Calculated properties

[BEEF-vdW] VPO5 (P4/nmm), started as P4/n: K0 = 54 GPa